{"formula": "LuPtIn", "sg": "P-62m", "xc": "r²SCAN", "heat of formation [eV/atom]": -1.1}